DFT results

Q: What does HSE06 give for KZnBP2O8 [C2/c]?
A: The calculated band gap is 6.8 eV.

Task: estimate the r²SCAN result for monoclinic Li₄PdHfO₆ [C2].
Answer: distance to the next valence band 0.12 eV

Task: estimate the r²SCAN result for monoclinic palladium antimonide [P2₁/m].
Answer: interband ε2 (3 eV) 11 and interband ε2 (5 eV) 7.1

Task: estimate the r²SCAN result for monoclinic CuAu₃Al₂ [C2/m].
Answer: electrons per atom (filled shells, Cu 3d) 9.8, band centre from the Fermi level (filled shells, Cu 3d) -2.66 eV, electrons per atom (filled shells, Au 5d) 9.6, band centre from the Fermi level (filled shells, Au 5d) -5.37 eV, electrons per atom (filled shells, Al 3p) 2.4 and band centre from the Fermi level (filled shells, Al 3p) -4.54 eV